Computed values

Within PBEsol, Sc₂Pd₁₂BiSb (I4/mmm) is found to have a mean atomic volume of 15.8 A^3/atom.

Within PET-OMat-S (machine-learned potential), LaRhGa₄SiGe (P4mm) is found to have a mean atomic volume of 19.2 A^3/atom.

Within PBEsol, FeCu2Pt2Pd4 (Imm2) is found to have a mean atomic volume of 13.8 A^3/atom.

Within PBEsol, CaY₂Au₂ZnIn₃ (Imm2) is found to have a mean atomic volume of 22.1 A^3/atom.